| Formula | Space group | Case | Theory | Remark | Highest Γ-point phonon frequency [1/cm] |
|---|---|---|---|---|---|
| MoPtGe | P21/m, no. 11 | - | DFT-HSE06 | without LO-TO splitting | 271 |
| L12 ZrAl3 | Pm-3m, no. 221 | at p = 12 GPa | DFT-HSE06 | without LO-TO splitting | 383 |